Crystal & Space group & System & Theory & Remark & Result \\
\hline
ZnPbO3 & R32 & - & SevenNet-l3i5 (machine-learned potential) & - & c44 36.63 GPa; ν_H 0.350; polycrystalline longitudinal sound velocity 4.709 km s⁻¹; transverse acoustic velocity v_T in polycrystalline form 2.260 km s⁻¹; Debye temperature (elastic) 322.0 K \\
HfTiZn4Al6 & I-42m & - & PET-MAD-S 1.6 (machine-learned potential) & - & c11 173.7 GPa; c12 25.91 GPa; c13 52.15 GPa; c33 202.5 GPa; c44 -32.87 GPa \\
Ag2NiAu & P4/mmm & at 1.5 GPa & DFT-r2SCAN & - & mean atomic volume 15.4 Å^3/atom \\
HfZrZnCuSn4 & Pmm2 & - & DFT (LDA) & - & density of states within about 0.2 eV of the Fermi energy 0.229 states/eV per atom \\
YNiIn & C2/m & - & DFT-r2SCAN & - & density ρ 7.015 g cm⁻³; mean nearest-neighbour distance 2.628 Å; length of lattice vector a 11.71 Å; b 4.296 Å; unit-cell edge length c 5.026 Å; lattice angle β of the conventional cell 100.7 degrees \\
V2Pt3S4Se6 & P3m1 & +0.75% biaxial strain in the (0001) plane & rev-vdW-DF2 & - & total magnetic moment per atom 0.16 μB per atom \\
Cu7Ru & Fm-3m & - & DFT-r2SCAN & doubtful: it includes the strain energy of another functional's geometry & E_form 0.15 eV per atom \\
Al2SbBi & P-4m2 & - & DFT-PBEsol & - & K_0 48 GPa \\